Calculated properties

We ran revTPSS on Ga2ZnCoSr (P4/mmm) and found that its formation energy is -0.28 eV/atom.
When GaAl2P2As (I4mm) is calculated with PBEsol, the reflectance at 589 nm is 47.80 %, the refractive index at 589 nm is 4.915, the extinction coefficient at 589 nm is 1.637, the refractive index at 193 nm is 0.978 and the extinction coefficient at 193 nm is 2.787.